Simulation summary

amorphous In-Zn oxide (In:Zn = 1:5), Zn atom (bonded to 4 O; 2.79 Å from the defect) at interstitial H (charge -1; as H on metal; nearest metals In at 1.8 Å, Zn at 1.8 Å, Zn at 2.8 Å, Zn at 2.9 Å and Zn at 3.0 Å) by DFT-r2SCAN (remark: not checked against measurements; a learned potential made the glass; usually not the lowest form at this charge; without the cell's charged background, about 0.2 eV higher per unit of positive charge; with the core hole its sign may differ) => Zn 1s XPS binding energy shift (initial-state approximation) referenced to the mean of all Zn sites in the defect-free film -0.17 eV, ΔEB(Zn 1s, initial state) with respect to the same site in the defect-free cell -0.01 eV